[r2SCAN] monoclinic FeCo₂Ge₂As₄ (space group P2₁/c, no. 14): ρ = 7.27 g/cm³, cohesion energy = 3.79 eV atom⁻¹
[r2SCAN] rhombohedral Sc₅Mg₂Hf₂Ga₄B₁₆ (space group R-3m, no. 166): ρ = 5.47 g/cm³, ΔE vs. competing phases = 27 meV per atom, cohesion energy = 5.77 eV atom⁻¹, DOS(EF) = 0.22 per eV per atom